Simulation summary

compound & symmetry & system & method & remark & surface energy per unit area [J m-2] \\
\hline
NbTa & Cmmm & (100) facet, 4.9 Å film & GGA-PBE & doubtful: it includes the strain energy of another functional's geometry & 2.4 \\
ScVSi2 & Pmc21 & (010) surface, 10.1 Å film & PET-OMat-S (machine-learned potential) & - & 1.6 \\